Simulation summary

We ran DFT (PBEsol) on Zr2FeZn3 in R-3m, no. 166 and found that its elastic stiffness c33 is 218.3 GPa, its elastic stiffness c44 is 83.06 GPa, its maximum zone-centre vibrational frequency of the computational cell is 311.4 cm⁻¹, its maximum atom-resolved spin moment is 1.729 Bohr magnetons, its Poisson's ratio ν_H in the Hill approximation is 0.268 and its polycrystalline longitudinal elastic wave velocity v_l is 5.225 km s⁻¹.
When InGa2PSb2 in P3m1, no. 156 is calculated with DFT (PBEsol), the density of states within about 0.2 eV of the Fermi energy is 0.091 states/eV per atom.
We ran DFT (PBEsol) on NiNbAl2 in P4/mmm, no. 123 and found that its Θ_D (elastic) is 525.6 K.
When Ni3Ga2Zn in P-3m1, no. 164 is calculated with SevenNet-0 (machine-learned potential), the elastic stiffness c11 is 201.0 GPa, the elastic stiffness c12 is 133.4 GPa, the elastic stiffness c13 is 109.3 GPa, the elastic stiffness c33 is 210.8 GPa and the elastic stiffness c44 is 16.37 GPa.
When Zr4Ta4Si3Ge in Amm2, no. 38 is calculated with DFT (r2SCAN), the avg. distance from Si to its 9 NNs is 2.775 Å.
We ran DFT (PBEsol) on La2GaAl2Ge in P-6m2, no. 187 ((0001) biaxial strain, ε_∥ = +1%, ε_⊥ = 0) (remark: without LO-TO splitting) and found that its highest phonon wavenumber at q = 0 (without LO–TO splitting) is 332 cm⁻¹.
We ran hybrid DFT (HSE06) on AgMg2BO4 in I-42m, no. 121 and found that its calculated smallest valence-to-conduction band gap at the same k-point is 4.222 eV and its hole effective mass m_h* harmonically averaged over directions is 1.265 m_0.
We ran DFT (r2SCAN) on B5N4P in I-4, no. 82 (+1.6% [001] uniaxial strain) and found that its volume is 7.1 A^3/atom.
When Ga4N3As in P3m1, no. 156 ((10-10) plane strained biaxially by +1.5%) is calculated with DFT (PBEsol) (remark: doubtful), the elastic strain energy is 4.751 meV per atom.
When CsSnFBr2 in P21/m (at 6 GPa) is calculated with HSE03+SOC (remark: without LO-TO splitting), the highest phonon wavenumber at q = 0 (without LO–TO splitting) is 452 cm⁻¹.
When Ni2CuAl3 in Cmmm, no. 65 (P = 20 GPa) is calculated with hybrid DFT (HSE06), the density of states within about 0.2 eV of the Fermi energy is 0.194 states/eV per atom.
We ran hybrid DFT (HSE06) on Zn4GaGe in Pmmm, no. 47 and found that its density of states within about 0.2 eV of the Fermi energy is 0.275 states/eV per atom.